First-principles data

At the ωB97X-D3(BJ) level, the gas-phase oxidative-addition pathway from Ru(CH2CHCH2)2 + HCl to RuH(CH2CHCH2)2Cl (remark: a species has a lower, rearranged form) shows an interatomic distance of the former Cl–H bond in the product of 2.82 Å, a MBO(Cl···H) for the cleaved bond in the product of 0.03, a newly formed Ru–Cl bond distance in the product of 2.34 Å, a Ru–Cl Mayer bond order in the product (new bond) of 0.84, a newly formed Ru–H bond distance in the product of 1.52 Å and a Ru–H Mayer bond order in the product (new bond) of 0.94.
According to ωB97X-D3(BJ), the gas-phase oxidative-addition pathway from Pt(CH2CHCH2)2 + HCl to PtH(CH2CHCH2)2Cl (remark: a species has a lower, rearranged form) has an interatomic distance of the former Cl–H bond in the product of 2.77 Å, a MBO(Cl···H) for the cleaved bond in the product of 0.00, a newly formed Pt–Cl bond distance in the product of 2.37 Å, a Pt–Cl Mayer bond order in the product (new bond) of 0.73, a newly formed Pt–H bond distance in the product of 1.56 Å and a Pt–H Mayer bond order in the product (new bond) of 0.82.